Compound	Theory	Remark	Diffusion barrier of the Re_RhV_Rh pair along [1-10] [eV]	Diffusion barrier of the Re_RhV_Rh pair along [33-2] [eV]
diffusion of Re along the Σ11 (113)[1-10] symmetric tilt GB in fcc Rh	PBEsol	the same calculation in r2SCAN missed its lab check	1.34	2.47